Computed values

crystal  functional  remark  result
one In atom on defect-free freestanding single-layer 1T-ZrS₂  r2SCAN+rVV10  not checked against measurements; may not be converged  activation energy for penetration of the sheet from the site where it lands 5.21 eV
one Rh atom on defect-free freestanding single-layer 1T-SnS₂  HSE06+rVV10 on r2SCAN+rVV10 geometries  not checked against measurements  activation energy for penetration of the sheet from the site where it lands 2.01 eV
one Ru atom on free-standing monolayer 1H-MoS2 with two S vacancies, one in each face and as close as they can be, at 6% biaxial tension  HSE06+rVV10 on r2SCAN+rVV10 geometries  not checked against measurements; assumes that the spin changes freely; leaving the opening costs more  activation energy for penetration of the sheet from the site where it lands 0.44 eV; ΔE‡ for passage through the sheet from the most stable site 0.39 eV
single Pd atom on freestanding 1T-PtSe₂ monolayer with two Se vacancies at nearest sites on opposite faces  HSE06+rVV10 on r2SCAN+rVV10 geometries  not checked against measurements; leaving the opening costs more  activation energy for penetration of the sheet from the site where it lands 1.99 eV
single Na atom on freestanding monolayer 1H-MoS₂ with one Mo and its six coordinating S atoms removed  HSE06+rVV10 on r2SCAN+rVV10 geometries  not checked against measurements; the empty opening is metastable; leaving the opening costs more  activation energy for penetration of the sheet from the site where it lands 0.36 eV
one Ru atom on free-standing monolayer 1H-MoTe2 with one Te vacancy in the upper face  rev-vdW-DF2 on r2SCAN+rVV10 geometries  not checked against measurements; from below, a trap on the path costs more to leave  E_b(top→bottom) through the sheet, referenced to the landing site 3.07 eV
one K atom adsorbed on free-standing monolayer h-BN with a six-atom (one-ring) hole whose 6 rim atoms are each capped by one H  HSE06+rVV10 on r2SCAN+rVV10 geometries  not checked against measurements  activation energy for penetration of the sheet from the site where it lands 1.84 eV
one Cr atom on free-standing monolayer 1T-TiS2 with two S vacancies, one in each face and as close as they can be  rev-vdW-DF2 on r2SCAN+rVV10 geometries  not checked against measurements; the empty opening is metastable; assumes that the spin changes freely  activation energy for penetration of the sheet from the site where it lands 1.14 eV
one Y atom on substrate-free monolayer 1H-WS₂ with a W-centred vacancy including three of its first-shell S atoms (cut from the top face)  HSE06+rVV10 on r2SCAN+rVV10 geometries  not checked against measurements; leaving the opening costs more  E_b(top→bottom) through the sheet, referenced to the landing site 0.66 eV; E_b(bottom→top) through the sheet, referenced to the landing site 0.22 eV; ΔE‡ for passage through the sheet from the most stable site 0.75 eV
one Li atom on free-standing graphene with a six-atom hole (one ring) whose 6 rim atoms each carry one H  HSE06+rVV10 on r2SCAN+rVV10 geometries  not checked against measurements  activation energy for penetration of the sheet from the site where it lands 1.29 eV
one Sb atom on free-standing pristine monolayer 1T-TiS2  rev-vdW-DF2 on r2SCAN+rVV10 geometries  not checked against measurements; assumes that the spin changes freely  activation energy for penetration of the sheet from the site where it lands 3.11 eV
Cd adatom on free-standing monovacancy graphene (one C atom missing)  HSE06+rVV10 on r2SCAN+rVV10 geometries  not checked against measurements  activation energy for penetration of the sheet from the site where it lands 4.10 eV
one zinc atom on an unsupported 1H-phase WSe₂ monolayer with one selenium vacancy on the upper side  rev-vdW-DF2 on r2SCAN+rVV10 geometries  not checked against measurements; a trap on the path costs more to leave  E_b(top→bottom) through the sheet, referenced to the landing site 4.01 eV; E_b(bottom→top) through the sheet, referenced to the landing site 3.92 eV
one Cs atom on substrate-free monolayer 1H-MoS₂ with a Mo-centred vacancy including three of its first-shell S atoms (cut from the top face)  r2SCAN+rVV10  not checked against measurements  E_b(top→bottom) through the sheet, referenced to the landing site 5.28 eV; E_b(bottom→top) through the sheet, referenced to the landing site 5.30 eV
single W atom on freestanding monolayer h-BN with a divacancy  HSE06+rVV10 on r2SCAN+rVV10 geometries  not checked against measurements; assumes that the spin changes freely; leaving the opening costs more  activation energy for penetration of the sheet from the site where it lands 1.11 eV
single Al atom on freestanding monolayer h-BN with a tetravacancy (one B and its three nearest neighbours missing)  rev-vdW-DF2 on r2SCAN+rVV10 geometries  not checked against measurements  activation energy for penetration of the sheet from the site where it lands 2.01 eV
one Hf atom on free-standing pristine monolayer 1T-ZrS2  RPBE on r2SCAN+rVV10 geometries  not checked against measurements  activation energy for penetration of the sheet from the site where it lands 1.91 eV
Rh adatom on free-standing single-layer 1H-MoS₂ containing three empty S columns about one ring  HSE06+rVV10 on r2SCAN+rVV10 geometries  not checked against measurements; assumes that the spin changes freely; leaving the opening costs more  activation energy for penetration of the sheet from the site where it lands 0.82 eV
Ir adatom on free-standing O-doped 1H-MoTe₂ monolayer (one upper-face Te replaced by O)  rev-vdW-DF2 on r2SCAN+rVV10 geometries  not checked against measurements; may not be converged; a trap on the path costs more to leave; from below, a trap on the path costs more to leave  E_b(top→bottom) through the sheet, referenced to the landing site 0.37 eV; E_b(bottom→top) through the sheet, referenced to the landing site 0.15 eV
one Ca atom on free-standing monolayer h-BN with a single N vacancy  r2SCAN+rVV10  not checked against measurements  E_b(top→bottom) through the sheet, referenced to the landing site 3.52 eV; E_b(bottom→top) through the sheet, referenced to the landing site 3.52 eV
single Sr atom on a freestanding 1L graphene sheet with no defects  rev-vdW-DF2 on r2SCAN+rVV10 geometries  not checked against measurements; assumes that the spin changes freely  activation energy for penetration of the sheet from the site where it lands 12.53 eV
single Na atom on freestanding 1H-NbS₂ monolayer with an S divacancy formed by removing the top and bottom S atoms of one column  RPBE on rev-vdW-DF2 geometries  not checked against measurements; a trap on the path costs more to leave  activation energy for penetration of the sheet from the site where it lands 2.84 eV
one Li atom on free-standing monolayer h-BN with a single B vacancy  r2SCAN+rVV10  not checked against measurements; leaving the opening costs more  activation energy for penetration of the sheet from the site where it lands 1.63 eV
single Mn atom on free-standing ML h-BN with an B-rich 5-7 tilt grain boundary (B-B bonds, misorientation 21.8°)  rev-vdW-DF2 on r2SCAN+rVV10 geometries  not checked against measurements; assumes that the spin changes freely  E_b(top→bottom) through the sheet, referenced to the landing site 1.91 eV; E_b(bottom→top) through the sheet, referenced to the landing site 1.92 eV